First-principles data

1. La2CrIr3P4 (lanthanum chromium iridium phosphide) (P-4m2, #115): vdW-DF2 (remark: not the ground state) DOS near E_F (about ±0.4 eV) 0.412 states/eV per atom, spin polarization around the Fermi energy 3.85 %, largest single-site spin moment (m_max) 2.781 μ_B
2. MnN (Fm-3m), Br substituting for N, 1 in 16: HSE06 hybrid DFT (remark: not the ground state) DOS near E_F (about ±0.4 eV) 0.252 states/eV per atom, spin polarization around the Fermi energy 43.46 %, total spin magnetic moment of the cell 60.82 μ_B, largest single-site spin moment (m_max) 3.633 μ_B
3. rutile CrO2 (P42/mnm), (100) surface, 8.8 Å film: vdW-DF-cx total magnetic moment per atom 0.7 μ_B/atom
4. Au6Ag2Ge (gold silver germanide) (Cmmm, #65): r2SCAN+SOC average volume per atom 18 Å^3/atom
5. Al2AsSb (Pm, #6), Cd-on-Al substitution (CdAl) (site 5 of 6), Cd doping level: 8.33%: HSE06 hybrid DFT (remark: doubtful) calculated largest gap near E_F 0.657 eV, total spin magnetic moment of the cell 0.000 μ_B, largest single-site spin moment (m_max) 0.000 μ_B
6. tetragonal NbNaK2O4 (I-4, No. 82), Rb at the K position (site 2 of 2), substitution level 1/10: DD-r2SCANH calculated largest gap near E_F 7.931 eV, calculated electronic gap between occupied and empty levels 7.931 eV
7. LaInZnTe3 (Cmcm), Bi substituting for Zn, 1 in 6: HSE06 hybrid DFT calculated electronic gap between occupied and empty levels 0.000 eV
8. inverse Heusler Fe2NiGa (110) surface, film thickness 8.0 Å: N12 total magnetic moment per atom 1.2 μ_B/atom
9. ScNiP (scandium nickel phosphide) (Pnma, #62), (001) surface plane, film thickness 10.5 Å: MACE-MPA-0 (machine-learned potential) surface formation energy 1.8 J/m²
10. GeP (germanium phosphide) (R3m, #160), sheet, 3 layers thick: rVV10 (remark: doubtful) electron affinity 4.9 eV
11. Na3LiBe4Sb4 (sodium lithium beryllium antimonide) (I4mm, #107): MGGAC hole effective mass (harmonic mean over directions) 0.311 mₑ
12. MgSn2Pb2Se5 (magnesium tin lead selenide) (Cm, #8): r2SCAN meta-GGA electron band mass 0.22 mₑ
13. Cu2TlInS4 (I-4), Si substituting for Tl, 1 in 4: MS-B86bl (remark: doubtful: it includes the strain energy of another functional's geometry) substitution energy -0.1 eV
14. Cd2SeS (Cmmm, #65): GAM average volume per atom 31 Å^3/atom
15. MgTi4O8 (I-4m2), neutral Mg-on-Ti antisite, 26-atom cell, from the pure elements: r2SCAN meta-GGA formation enthalpy 0.2 eV
16. Mn4IrPt3Sn4 (P-43m): DFT (PBEsol) K_0 124 GPa
17. wolframite-type magnesium tungstate (P2/c, #13), Re-on-Mg substitution (ReMg), 1 of 4 replaced: r2SCAN+rVV10 total spin magnetic moment of the cell 1 μ_B, largest single-site spin moment (m_max) 1.021 μ_B
18. K2HgTe2 (potassium mercury telluride) (C2/m, #12), (110) surface plane, film thickness 14.6 Å: HSE06 hybrid DFT calculated direct band gap 2.464 eV
19. inverse Heusler Mn2CoGe: DFT (PBEsol) (remark: doubtful) average volume per atom 11 Å^3/atom
20. LaPdAuGe2, (100) film, about 9 Å thick (on the ordered crystal's own axes), with Ag for the outermost Au: DFT (PBEsol) DOS near E_F (about ±0.2 eV) 0.617 states/eV per atom
21. La-Rh-Ga compound LaRhGa (P4/nmm, #129), neutral La monovacancy (VLa), supercell size: 24 atoms, reference: pure elements: r2SCAN+D3(BJ)-ATM formation enthalpy 3.1 eV
22. Cs2KMoBr4Cl2 (I4/mmm, #139): DFT-LDA (remark: doubtful: it includes the strain energy of another functional's geometry) formation energy from the elements -1.6 eV/atom
23. Ta-Cu-Al compound Ta3Cu2Al3 (P3m1, #156), (11-20) surface plane, film thickness 10.9 Å: HISS (remark: doubtful: it includes the strain energy of another functional's geometry) surface formation energy 1.9 J/m²
24. Zr2O (zirconium oxide) (P-3m1, #164), (11-20) surface plane, film thickness 8.2 Å: r2SCAN meta-GGA DOS near E_F (about ±0.2 eV) 0.558 states/eV per atom
25. AlGa3Ge4Se4 (Pm, #6): r2SCAN+D3(BJ) average nearest-neighbor distance around Ga (CN = 4) 2.472 Å, average nearest-neighbor distance around Al (CN = 4) 2.452 Å
26. YRe4Si2 (yttrium rhenium silicide) (P42/mnm, #136), Ga-on-Si substitution (GaSi), 1 of 8 replaced: BEEF-vdW DOS near E_F (about ±0.4 eV) 0.477 states/eV per atom
27. PtSTe (001) surface (P21/m, #11), film thickness 13.4 Å: DFT (PBEsol) mean nearest-neighbor separation 2.498 Å, geometric slab thickness excluding atomic radii 11.75 Å, minimum distance between any two atoms 2.441 Å
28. Y2Mn3NiSi4 (yttrium manganese nickel silicide) (P-4m2, #115): DFT (PBEsol) DOS near E_F (about ±0.4 eV) 0.639 states/eV per atom, spin polarization around the Fermi energy -2.36 %, largest single-site spin moment (m_max) 2.018 μ_B
29. KSnH (Ama2), (100) surface, 11.7 Å film: TASK calculated electronic band gap 0.4 eV
30. Fe-Co-Pt compound Fe4Co4Pt (Imm2, #44): PET-OMat-S (machine-learned potential) Debye characteristic temperature from elastic data 309.7 K
31. La3CrAlS7 (lanthanum chromium aluminum sulfide) (P63, #173), neutral S monovacancy (VS) (site 3 of 3), 24 atoms per supercell: r2SCAN+rVV10 total spin magnetic moment of the cell 8 μ_B, largest single-site spin moment (m_max) 3.537 μ_B
32. TiO2-II (Pbcn), As substituting for Ti, 1 in 8: DFT (PBEsol) substitution energy 6.4 eV